Within PBEsol, Ca2Al3Ga5 (Amm2, orthorhombic) is found to have a DOS within ~0.2 eV of EF of 0.233 states/eV per atom and a ΔE relative to the C222 configuration of 61.71 meV per atom.